Computed values

Task: estimate the PET-OMat-S (machine-learned potential) result for TlAlSSe in R3m (+2.25% biaxial strain in the (0001) plane, other dimensions held).
Answer: E$_{strain}$ 8.354 meV atom⁻¹ and mean in-plane stress σ$_{∥}$ (positive = tensile) 2.540 GPa

Task: estimate the WC result for TaVO$_{5}$ in Pmn2$_{1}$ (+0.8% biaxial strain in the (010) plane).
Answer: E$_{strain}$ 1.749 meV atom⁻¹ and mean in-plane stress σ$_{∥}$ (positive = tensile) 2.656 GPa

Task: estimate the PET-MAD-S 1.6 (machine-learned potential) result for NaBiS$_{2}$ in R-3m (+0.8% biaxial strain in the (0001) plane).
Answer: E$_{strain}$ 0.894 meV atom⁻¹ and mean in-plane stress σ$_{∥}$ (positive = tensile) 0.737 GPa

Task: estimate the PET-OMAD-S (machine-learned potential) result for YPt$_{2}$Ga$_{2}$ in I4/mmm (-1.5% biaxial strain in the (110) plane).
Answer: E$_{strain}$ 5.322 meV atom⁻¹ and mean in-plane stress σ$_{∥}$ (positive = tensile) -3.082 GPa

Q: What does MACE-MPA-0 (machine-learned potential) give for Mo$_{4}$Cr$_{4}$CN$_{7}$ in P3m1 (-2% biaxial strain in the (0001) plane)?
A: The E$_{strain}$ is 16.37 meV atom⁻¹ and the mean in-plane stress σ$_{∥}$ (positive = tensile) is -14.44 GPa.

Q: What does PET-OMAD-S (machine-learned potential) give for CuAlAsBr in I2$_{1}$2$_{1}$2$_{1}$ (-1.6% biaxial strain in the (001) plane)?
A: The E$_{strain}$ is 1.940 meV atom⁻¹ and the mean in-plane stress σ$_{∥}$ (positive = tensile) is -0.820 GPa.

Task: estimate the GGA-PBEsol result for CuAu-ordered Ga$_{0.5}$Al$_{0.5}$N (+1.5% biaxial strain in the (110) plane).
Answer: E$_{strain}$ 3.800 meV atom⁻¹ and mean in-plane stress σ$_{∥}$ (positive = tensile) 3.733 GPa

Task: estimate the GGA-PBEsol result for ordered Mo$_{0.25}$W$_{0.75}$ in Fm-3m (-2% biaxial strain in the (001) plane).
Answer: E$_{strain}$ 25.66 meV atom⁻¹ and mean in-plane stress σ$_{∥}$ (positive = tensile) -12.88 GPa